Calculated properties

We ran PET-OMat-S (machine-learned potential) on Cd2 Hg5 S4 Se3 (R3m) and found that its formation enthalpy is -0.28 eV atom⁻¹.